revPBE+D3 run on (11-20)-oriented InAlAsSb surface (R3m), thickness t = 8.6 Å finished: electron affinity = 3.72 eV
PBEsol run on (11-20)-oriented ordered GaP0.5As0.5 surface (P3m1), thickness t = 5.9 Å finished: electron affinity = 4.61 eV
HSE03 run on GeSb2Se4 (R3m), sheet, 1-layer (remark: doubtful) finished: electron affinity = 5.54 eV
HSE06@PBE run on (100)-oriented Al3P2As surface (I-4m2), thickness t = 5.9 Å finished: electron affinity = 4.90 eV
PBEsol run on ThSiO4, (110) film, about 13 Å thick, with Se for the outermost O finished: electron affinity = 3.90 eV
optB88-vdW run on (100)-oriented ordered Hf0.5Zr0.5O2 surface (I-4m2), thickness t = 6.0 Å finished: electron affinity = 3.00 eV
r2SCAN run on Pb3Sn2S5 (C2/m), (010) surface, 8.8 Å film finished: electron affinity = 3.35 eV
PBEsol run on monoclinic GaAlO3 (C2/m), (100) surface, 17.5 Å film finished: electron affinity = 3.70 eV